First-principles data

BEEF-vdW gives LiMgSc₈Ag₂Zn₄ (P2/m) (remark: doubtful: it includes the strain energy of another functional's geometry) a heat of formation of -0.22 eV/atom.